First-principles data

Mo(N(CH3)2)4 adsorbed on Mo(110) precovered with 3.4 C2H5 per nm² (1.75 nm² cell) was studied in optB88-vdW//rev-vdW-DF2 (remark: the same calculation in rev-vdW-DF2 missed its lab check on clean surfaces; an adsorbed state may be short-lived), where its change in adsorbate binding energy from the clean surface (positive = weakened, negative = strengthened) equals 1.35 eV.